First-principles data

Compound & Space group & Case & Method & Remark & Result \\
\hline
bixbyite In$_2$O$_3$ & - & $\mathrm{H_{i}}$, charge +1, C1 symmetry, local vibrational mode: the 3rd highest of 4, a bend or wag of H across its bond to O & PBEsol at r²SCAN's lattice & - & vibrational frequency in the harmonic approximation 896 1/cm \\
Mo_3 cluster supported on bare rutile TiO$_2$(110) & - & lowest-energy geometry found, no chemical reaction with the support & rev-vdW-DF2 & the same calculation in r2SCAN+rVV10 missed its lab check; depends on the slab's thickness & energy released per atom when isolated adatoms aggregate into the cluster (positive if exothermic) 1.28 eV; reaction energy for cluster(N) → cluster(N−1) + isolated adatom, all adsorbed 2.01 eV; ΔE per atom relative to bulk metal 2.44 eV; per-atom atomization energy of the supported cluster, to free atoms and the bare surface 4.32 eV \\
gaseous Si2HCl5 & - & name: pentachlorodisilane & ωB97M-V//ωB97X-D3(BJ) & - & Si 3p weight in the excess-electron MO of the relaxed anion 38 %; Cl 3p weight in the excess-electron MO of the relaxed anion 26 %; Si 3s weight in the excess-electron MO of the relaxed anion 25 %; excess-electron orbital weight outside the occupied free-atom shells (relaxed anion) 8 %; √⟨r²⟩ of the excess-electron orbital at the anion's equilibrium structure 2.3 Å \\
HCN(a) → CH(a) + N(a) on the Co(0001) facet & - & - & r²SCAN+rVV10//rev-vdW-DF2 & not checked against measurements & reaction energy with each species adsorbed separately 0.79 eV \\
gas-phase ligand exchange Pt(MeCp)(CH3)3 + AlH3 → PtH(MeCp)(CH3)2 + AlH2(CH3) & - & - & r²SCAN-D4//ωB97X-D3(BJ) & not checked against measurements & 298 K enthalpy of the transition structure for elementary step 1 of 2 on the singlet PES relative to infinitely separated reactants 17.3 kJ/mol \\
rutile GeO2 & P42/mnm & Sn on Ge's site, neutral, averaged over directions & r²SCAN + T-matrix and Boltzmann transport & this method missed its lab check & lattice thermal conductivity at 300 K for a defect concentration of 1 × 10¹⁷ cm⁻³ 53.5 W/(m K); lattice thermal conductivity κ$_L$ (300 K, 1e18 defects/cm³) 53.4 W/(m K); phonon contribution to the thermal conductivity at 300 K with 1 × 10¹⁹ defects per cm³ 52.5 W/(m K); κ$_L$ at 300 K with 1 × 10²⁰ defects/cm³ 46.3 W/(m K); lattice thermal conductivity at 300 K for a defect concentration of 1 × 10²¹ cm⁻³ 28.8 W/(m K) \\
β-Si$_3$N$_4$(0001) with 6.0 NH$_2$/nm² and 6.0 NH/nm² & - & band of the antisymmetric deformation of CH3 bonded to N (mixed with the umbrella of CH3 bonded to N; 8 modes per cell) at the reacting site after the step N-H* + SiMe2(NMe2)2 → N-SiMe(NMe2)2* + CH4, cell covering 1.5 square nanometres & r²SCAN+rVV10 & such values missed their lab check in r2SCAN+rVV10; the product may have lower forms & intensity-weighted band center in the harmonic approximation 1490 1/cm; ν̃_harm with H replaced by ²H 1072 1/cm \\
Si & - & $\mathrm{Nb_{Si}}$, charge -1, spin 1, about Td symmetry, nucleus: Nb with 4 Si at 2.50 Å, part of the defect and with the most spin & HSE & - & site spin magnetisation (Voronoi-cell integration) 1.459 electrons; l = 0 projected spin population in the atom's PAW sphere 0.015 electrons; atomic p spin population ρ$_p$ (PAW sphere) 0.005 electrons; atomic d spin population ρ$_d$ (PAW sphere) 1.138 electrons \\